DFT results

Crystal & Space group & Functional & Formation energy from the elements [eV per atom] \\
\hline
Sr2Ag & I4/mcm & r2SCAN & -0.17 \\
Ni3InTe2 & I4/mmm & r2SCAN & -0.14 \\
Ca7NiIr2O12 & R32 & r²SCAN+U & -2.47 \\
NaAgAs2O6 & C2/c & r2SCAN & -1.29 \\
TiNbMo4 & Cmmm & r2SCAN & -0.14 \\
Na2Th(PO4)2 & C2/c & r2SCAN & -2.90 \\
CsEu(BH4)3 & P21212 & r2SCAN & -0.45 \\
Ta2V3Ru & R-3m & r2SCAN & -0.32 \\
Ca3Mg7Cu2 & R-3m & r2SCAN & -0.07 \\
Ce2I3Cl3 & P-6 & r²SCAN+U & -2.20 \\
C12H8ClFN4O7 & P-1 & r²SCAN+rVV10 & -0.23 \\
K3TiCl6 & P21/c & r²SCAN+U+rVV10 & -2.16 \\
Zr3SnS & Pnma & r2SCAN & -1.08 \\
MnCoRuSb & F-43m & r2SCAN & -0.18 \\
Ba2Pd5Sn4 & Fmmm & r2SCAN & -0.67 \\
Ca2IrSi & R3m & r²SCAN+rVV10 & -0.64 \\